{"formula": "methyl-terminated amorphous SiO₂ with residual OH (2.8 Si-CH₃ and 1.4 OH per nm²), a model of SiOCH", "case": "reaction O-H* + TiI4 → O-TiI3* + HI at a full inhibitor layer of (dimethylamino)trimethylsilane (bound by SiMe3(NMe2) + H* → SiC3H9* + C2H7N; 0.7 per nm²), 1.45 nm² cell", "xc": "HSE06-D3(BJ)//r2SCAN+rVV10", "remark": "not checked against measurements; one patch of a glass that a learned potential made; the slab may have a lower form", "transition-state energy referenced to the reactants at infinite separation [eV]": 0.20, "activation energy Ea referenced to the adsorbed state [eV]": 1.15, "change in transition-state energy on inhibition, inhibited minus uninhibited, most favourable site on each surface [eV]": 0.58, "E(adsorbed products) − E(separated reactants) [eV]": -0.39, "reaction energy between isolated reactants and isolated products [eV]": 0.15}
{"formula": "pristine (100) surface of TiN", "case": "bis(ethylcyclopentadienyl)ruthenium adsorbed on a full inhibitor layer of octylphosphonic acid (bound by OctPO3H2 → PC8H18O3* + ½ H2; 5.0 per nm²), 1.78 nm² cell", "xc": "r2SCAN+rVV10", "remark": "its electronic state is in doubt", "shortest distance from the molecule's Ru to an inhibitor's H [Å]": 3.18, "elevation of the precursor's Ru above the highest non-hydrogen atom of the undisturbed layer [Å]": 2.6, "total Bader charge of the adsorbed molecule [e]": 0.02}
{"formula": "hydroxylated monoclinic HfO2(-111), with 2.3 terminal OH and 2.3 bridging OH per nm²", "case": "reaction O-H* + HfCp(NMe2)3 → O-Hf(NMe2)3* + CpH (HfCp(NMe2)3 = (cyclopentadienyl)tris(dimethylamido)hafnium), 1.31 nm² cell, gas at 10 Pa", "xc": "transition-state theory on ωB97M-V//r2SCAN+rVV10", "remark": "r2SCAN+rVV10 missed its lab check on sticking probabilities; a lower path may exist; with estimated vibrations", "log10 of the rate constant from the adsorbed state in s⁻¹ at 250 °C": 5.0}
{"formula": "bare W(110) surface", "case": "reaction MoOF4 → MoOF4* (between the inhibitors) at a full inhibitor layer of butanethiol (bound by BuSH → C4H9S* + ½ H2; 6.1 per nm²), less one molecule per cell,, 1.48 nm² cell", "xc": "r2SCAN+rVV10", "remark": "not checked against measurements; the reference layer relaxed to a lower form", "E(adsorbed products) − E(separated reactants) [eV]": -3.00}
{"formula": "bare Ru(0001) surface", "case": "reaction RuO4 → RuO3* + O* at a full inhibitor layer of acetic acid (bound by AcOH → C2H3O2* + ½ H2; 7.6 per nm²), 1.57 nm² cell, gas at 10 Pa", "xc": "transition-state theory on rev-vdW-DF2//r2SCAN+rVV10", "remark": "not checked against measurements; each molecule is taken to wait as the bound ion; from a constrained structure, not a true saddle; the adsorbed precursor is ionized, so this holds only at about one per cell; the inhibitors move aside, over an unknown barrier; the top may be a constrained point on the way into the layer; with estimated vibrations", "log10 of the rate constant from the adsorbed state in s⁻¹ at 250 °C": -2.7}
{"formula": "bare Cu(111) surface", "case": "reaction C4H11O3Si* + H2 → Si(nBu)(OH)3 + H* at a full inhibitor layer of butyltrihydroxysilane (bound by Si(nBu)(OH)3 → SiC4H11O3* + ½ H2; 5.4 per nm²), 1.48 nm² cell", "xc": "optB88-vdW//r2SCAN+rVV10", "remark": "r2SCAN+rVV10 missed its lab check on layers' densities and losses; other bonds change too; the reference surface relaxed to a lower form", "reaction energy between isolated reactants and isolated products [eV]": 1.96, "reaction energy for desorption of the gaseous product [eV]": 1.45}
{"formula": "Mo(110), with half a layer of O in threefold hollows (2×1)", "case": "reaction Hf(NMe2)4 → HfC6H18N3* + C2H6N* (Hf(NMe2)4 = tetrakis(dimethylamido)hafnium) at a full inhibitor layer of butanethiol (bound by BuSH → C4H9S* + ½ H2; 5.0 per nm²), less one molecule per cell,, 1.82 nm² cell, gas at 10 Pa", "xc": "transition-state theory on rev-vdW-DF2//r2SCAN+rVV10", "remark": "not checked against measurements; from a constrained structure, not a true saddle; the inhibitors move aside, over an unknown barrier; the reference layer relaxed to a lower form; with estimated vibrations", "log10 of the rate constant from the adsorbed state in s⁻¹ at 250 °C": -24.3}
{"formula": "amorphous Al2O3 with 7.2 OH per nm²", "case": "(cyclopentadienyl)indium adsorbed on a full inhibitor layer of aniline (bound by aniline + OH* → C6H6N* + H2O; 4.5 per nm²), less one molecule per cell,, 1.11 nm² cell", "xc": "transition-state theory on optB88-vdW//r2SCAN+rVV10", "remark": "not checked against measurements; one patch of a glass that a learned potential made; the slab has a lower form; with estimated vibrations", "Arrhenius parameter Ea of molecular desorption at 250 °C [eV]": 0.44, "log10 of the rate coefficient for molecular desorption in s⁻¹ at 150 °C": 10.9, "log10 of the rate coefficient for molecular desorption in s⁻¹ at 250 °C": 11.9, "log10 of the rate coefficient for molecular desorption in s⁻¹ at 350 °C": 12.6}